{"formula": "Cs2Mg3Te4", "sg": "Ibam", "xc": "DFT-HSE06", "computed band gap [eV]": 3.4}
{"formula": "Pm4NiO7", "sg": "C2/m", "xc": "DFT-HSE06", "remark": "4f levels left out", "computed band gap [eV]": 2.9}
{"formula": "Sc10Ru2Sn5", "sg": "Cm", "xc": "DFT-r2SCAN", "computed band gap [eV]": 0.0}
{"formula": "Ag24BiO4(PO4)7", "sg": "I23", "xc": "HSEsol", "computed band gap [eV]": 1.0}
{"formula": "Ru5Os3PdPt", "sg": "Pm", "xc": "HSE06+D3", "computed band gap [eV]": 0.0}
{"formula": "BaPd5Si", "sg": "P4/mmm", "xc": "DFT-r2SCAN", "computed band gap [eV]": 0.0}
{"formula": "M-type LuTaO4", "xc": "DFT-HSE06", "computed band gap [eV]": 5.8}
{"formula": "CaNb2Se4", "sg": "Pbcm", "xc": "DFT-HSE06", "computed band gap [eV]": 1.0}
{"formula": "Ra9Sn4O17", "sg": "I-4", "xc": "DFT-HSE06", "computed band gap [eV]": 3.3}
{"formula": "Cr3Nb9S16", "sg": "C2/m", "xc": "DFT-HSE06", "computed band gap [eV]": 0.0}
{"formula": "ZnTa2O4", "sg": "P63/mmc", "xc": "DFT-HSE06", "computed band gap [eV]": 1.4}
{"formula": "LuRh2Cd2", "sg": "I4/mmm", "xc": "DFT-r2SCAN", "computed band gap [eV]": 0.0}